PBE0-D3(BJ)//ωB97X-D3(BJ) gives the gas-phase ion-pair formation e⁻ + SiH(NH2) → Si(NH2)⁺ + H⁻ + e⁻ (remark: not checked against measurements) a thermochemical reaction threshold ΔE(0 K) of 9.42 eV. r2SCAN-D4//ωB97X-D3(BJ) predicts that the gas-phase dissociative electron attachment e⁻ + HfCp(NH2)3 → Hf(NH2)3⁻ + Cp (remark: not checked against measurements) has a thermochemical reaction threshold ΔE(0 K) of 4.03 eV. PBE0-D3(BJ)//ωB97X-D3(BJ) gives MnO⁻ formation by electron attachment to gas-phase MnOBr with loss of a neutral bromine atom (remark: not checked against measurements) a thermochemical reaction threshold ΔE(0 K) of 1.97 eV. CCSD(T)//ωB97X-D3(BJ) predicts that the gas-phase dissociative electron attachment e⁻ + AlCl2(NH3) → AlCl(NH3)⁻ (as loosely held pieces) + Cl (remark: not checked against measurements) has a thermochemical reaction threshold ΔE(0 K) of 3.82 eV. PBE0-D3(BJ)//ωB97X-D3(BJ) predicts that the gas-phase ion-pair formation e⁻ + V(NMe2)4 → V(NMe2)3⁺ + NMe2⁻ + e⁻ (remark: not checked against measurements) has a thermochemical reaction threshold ΔE(0 K) of 8.38 eV. r2SCAN-D4//ωB97X-D3(BJ) gives the gas-phase dissociative electron attachment e⁻ + GaMe2(OSiMe3) → GaMe2 + OSiMe3⁻ (remark: not checked against measurements) a thermochemical reaction threshold ΔE(0 K) of 1.87 eV. ωB97M-V//ωB97X-D3(BJ) predicts that the gas-phase dissociative ionization e⁻ + AlH2(OtBu) → AlH(OtBu) + H⁺ + 2 e⁻ (remark: not checked against measurements) has a thermochemical reaction threshold ΔE(0 K) of 17.10 eV. r2SCAN-D4//ωB97X-D3(BJ) gives the gas-phase ion-pair formation e⁻ + Mo(CO)(CNMe) → Mo(CO)⁺ + CNMe⁻ (as loosely held pieces) + e⁻ (CNMe: methyl isocyanide) (remark: not checked against measurements; a ground state's spin is unsure) a thermochemical reaction threshold ΔE(0 K) of 8.71 eV. CCSD(T)//ωB97X-D3(BJ) gives the gas-phase dissociative ionization e⁻ + GeMeBr3 → GeMeBr2 + Br⁺ + 2 e⁻ (remark: not checked against measurements) a thermochemical reaction threshold ΔE(0 K) of 15.04 eV. B2GP-PLYP-D3(BJ)//ωB97X-D3(BJ) predicts that the gas-phase dissociative ionization e⁻ + MoCl4(NMe2) → MoCl4 + NMe2⁺ + 2 e⁻ (remark: not checked against measurements; spin-contaminated; a ground state's spin is unsure; the ion is taken intact, though it has a lower isomer) has a thermochemical reaction threshold ΔE(0 K) of 10.69 eV. B2GP-PLYP-D3(BJ)//ωB97X-D3(BJ) predicts that the gas-phase dissociative ionization e⁻ + Si(allyl)F3 → SiF3 + allyl⁺ + 2 e⁻ (remark: not checked against measurements) has a thermochemical reaction threshold ΔE(0 K) of 11.54 eV. PBE0-D3(BJ)//ωB97X-D3(BJ) predicts that the gas-phase dissociative electron attachment e⁻ + HfCl4(OH2) → HfCl3(OH2)⁻ + Cl (remark: not checked against measurements) has a thermochemical reaction threshold ΔE(0 K) of 4.11 eV. ωB97M-V//ωB97X-D3(BJ) gives the gas-phase dissociative electron attachment e⁻ + MoPhF5 → MoPhF4 + F⁻ (remark: not checked against measurements) a thermochemical reaction threshold ΔE(0 K) of -0.44 eV. r2SCAN-D4//ωB97X-D3(BJ) predicts that the gas-phase dissociative ionization e⁻ + Fe(CO)3(SMe2) → Fe(CO)2(SMe2) + CO⁺ + 2 e⁻ (remark: not checked against measurements; a ground state's spin is unsure) has a thermochemical reaction threshold ΔE(0 K) of 15.64 eV. r2SCAN-D4//ωB97X-D3(BJ) gives the gas-phase dissociative ionization e⁻ + Co(CO)(NO)(OH2) → Co(CO)(OH2)⁺ + NO + 2 e⁻ (remark: not checked against measurements) a thermochemical reaction threshold ΔE(0 K) of 8.70 eV. PBE0-D3(BJ)//ωB97X-D3(BJ) predicts that CHClI⁻ formation by electron attachment to gas-phase CHClI2 with loss of a neutral iodine atom (remark: not checked against measurements) has a thermochemical reaction threshold ΔE(0 K) of 0.32 eV. r2SCAN-D4//ωB97X-D3(BJ) gives the gas-phase dissociative electron attachment e⁻ + GeMeEt → GeMe + C2H5⁻ (remark: not checked against measurements) a thermochemical reaction threshold ΔE(0 K) of 2.78 eV. ωB97M-V//ωB97X-D3(BJ) predicts that the SnF2 + Br⁺ + 2e⁻ channel in the electron ionization of gas-phase SnF2Br (remark: not checked against measurements) has a thermochemical reaction threshold ΔE(0 K) of 12.71 eV. r2SCAN-D4//ωB97X-D3(BJ) gives the gas-phase dissociative ionization e⁻ + AlMe(vinyl) → Al(vinyl) + CH3⁺ + 2 e⁻ (remark: not checked against measurements) a thermochemical reaction threshold ΔE(0 K) of 12.14 eV. B2GP-PLYP-D3(BJ)//ωB97X-D3(BJ) gives Mo⁺ production in the gas phase through e⁻ + MoF → Mo⁺ + F + 2e⁻ (remark: not checked against measurements) a thermochemical reaction threshold ΔE(0 K) of 11.81 eV. r2SCAN-D4//ωB97X-D3(BJ) predicts that the COBr + Br⁺ + 2e⁻ channel in the electron ionization of gas-phase COBr2 (remark: not checked against measurements) has a thermochemical reaction threshold ΔE(0 K) of 14.32 eV. r2SCAN-D4//ωB97X-D3(BJ) gives the gas-phase dissociative electron attachment e⁻ + CoMe(CO)3 → CoMe(CO)2⁻ + CO (remark: not checked against measurements; the double hybrid and the other functionals disagree; a ground state's spin is unsure) a thermochemical reaction threshold ΔE(0 K) of -0.06 eV. B2GP-PLYP-D3(BJ)//ωB97X-D3(BJ) predicts that the gas-phase electron-impact dissociative ionization SeH(SiH3) + e⁻ → SiH3⁺ + SeH + 2e⁻ (remark: not checked against measurements) has a thermochemical reaction threshold ΔE(0 K) of 11.20 eV. r2SCAN-D4//ωB97X-D3(BJ) gives the gas-phase dissociative ionization e⁻ + GeHEt3 → GeEt3⁺ + H + 2 e⁻ (remark: not checked against measurements) a thermochemical reaction threshold ΔE(0 K) of 9.61 eV.